NaBr₂F (P4/mmm) (pressure: 1.5 GPa) was studied in DFT (LDA), where its volume change equals -4.439 %.